Task: estimate the r²SCAN result for chalcopyrite SnBeP2.
Answer: lattice thermal conductivity along the a axis at 300 K from the Boltzmann transport equation with r2SCAN 36.91 W/(m·K), phonon thermal conductivity along b at 300 K from r²SCAN Boltzmann transport calculations 36.91 W/(m·K), c-axis lattice thermal conductivity at 300 K from the Boltzmann transport equation with r2SCAN 33.02 W/(m·K), phonon mean free path at 50% cumulative lattice thermal conductivity at 300 K (BTE, r2SCAN) 429.2 nm, r2SCAN-BTE orientationally averaged lattice thermal conductivity at 300 K in the isotopically pure limit 42.15 W/(m·K) and Γ_4ph/Γ_total of heat-carrying phonons at 300 K (r2SCAN, BTE) 7.0 %

Q: What does PBEsol give for Zr2Nb2Rh (I4/mmm)?
A: The bulk modulus B0 is 160 GPa.

Task: estimate the r²SCAN+U result for triclinic W2CuLi2O8 (#2).
Answer: formation energy per atom -2.09 eV/atom

Task: estimate the OFR2 result for tetragonal Pt3Rh (#139).
Answer: net magnetic moment μ 0.00 μ_B/atom

Task: estimate the the Bethe-Salpeter equation (on r²SCAN's bands) result for InLiGe2O6 pyroxene (gap: G0W0).
Answer: BSE-calculated electron–hole binding energy of the lowest-lying spin-singlet exciton 0.440 eV

Task: estimate the Boltzmann equation in r²SCAN result for cubic Al6Ca4O12S (#217).
Answer: ⟨Γ/ω⟩ (phonon BTE, r2SCAN, 300 K) 1.83 %

Task: estimate the r²SCAN result for SrNi2Ge2 (I4/mmm).
Answer: formation energy per atom -0.52 eV/atom

Task: estimate the r²SCAN result for the (130) surface of BaLaCuTe3 (Cmcm).
Answer: γ_surf 0.35 J/m^2